compound & symmetry & functional & resistivity times mean free path along worst axis [×10⁻¹⁶ Ω m²] \\
\hline
intermetallic CaLaAg2 & No. 123 & r²SCAN & 17.6 \\
Ba4Ge2O & No. 11 & r²SCAN & 437 \\